Simulation summary

Si substituting for Sc at the coincidence interface of Al3Sc(111) with Si-terminated 3C-SiC(111), one solute atom per 1.16 nm², matched at 4:13 surface cells, rotated by 13.9°, SiC strained by 4.1% and 4.1%
functional: r2SCAN meta-GGA
remark: not checked against measurements; an idealized interface, with no sites tried inside the SiC
impurity segregation energy at the most favourable site with respect to a substitutional lattice site in bulk Al₃Sc (negative = exothermic): -1.82 eV

Co substituting for Al at the Σ5 (310)[001] symmetric tilt grain boundary in L12 Al3Sc, substituting for Al 1.2 Å from the boundary plane, one solute atom per 1.06 nm²
functional: r2SCAN meta-GGA
remark: not checked against measurements
E_seg relative to a substitutional site in bulk Al₃Sc (negative if bound): -0.36 eV

W substituting for Al at the coincidence interface of Al3Sc(111) with N-terminated TiN(111), substituting on the most open Al site, one solute atom per 0.87 nm², matched at 1:4 surface cells, rotated by 0°, TiN strained by -3.4% and -3.4%
functional: r2SCAN meta-GGA
remark: not checked against measurements; an idealized interface, with no sites tried inside the TiN; a lower, rearranged form isn't counted
E_seg relative to a substitutional site in bulk Al₃Sc (negative if bound): -0.12 eV